Computed values

Task: estimate the HSE06 hybrid DFT result for Mn3HgS2Te2 (R3m) (on the lattice of HgZn3S2Te2).
Answer: magnetic moment 1.88 Bohr magnetons per atom

Q: What does RPA@r²SCAN give for TaPtGa (F-43m)?
A: The E_f is -0.62 eV atom⁻¹.

Task: estimate the HSE06 hybrid DFT result for nickel digermanide (NiGe2) (Pnnm).
Answer: calculated band gap 0.00 eV

Q: What does r2SCAN meta-GGA give for the magnesium molybdenum phosphide Mg3MoP4 (Pmn21)?
A: The mean atomic volume is 23.7 A^3/atom.

Q: What does DFT-LDA give for Ag4Si (Cmmm)?
A: The mean atomic volume is 16.7 A^3/atom.

Q: What does r2SCAN meta-GGA give for Na2AgCl3 (Immm) (-2% biaxial strain in the (001) plane)?
A: The mean atomic volume is 21.3 A^3/atom.

Task: estimate the r2SCAN meta-GGA result for ordered In0.4Ga0.2Al0.4Sb (I-4m2) (remark: doubtful).
Answer: average ε∞ 13.00 and isotropically averaged refractive index n(λ → ∞) 3.605

Task: estimate the DFT (PBEsol) result for ScZn3InO6 (R3m) (at 8 GPa).
Answer: static k value 12.0

Task: estimate the PBEsol+SOC result for the lanthanum cobalt phosphide LaCoP (I41md) (on the lattice of LaRhP).
Answer: DOS near EF (about ±0.2 eV) 0.998 states/eV per atom, max. atomic spin moment ms 0.429 μ_B and magnitude of the largest atomic orbital magnetic moment 0.043 μ_B

Task: estimate the HSE06 hybrid DFT result for MgCd3S2Se2 (R-3m).
Answer: E_f -0.84 eV atom⁻¹

Task: estimate the HSE06 hybrid DFT result for HfMo4Se10 (P-3m1).
Answer: calculated band gap 0.00 eV

Task: estimate the SCAN result for ordered Mg2Sn0.5Si0.5O4 (F-43m).
Answer: E_f -2.81 eV atom⁻¹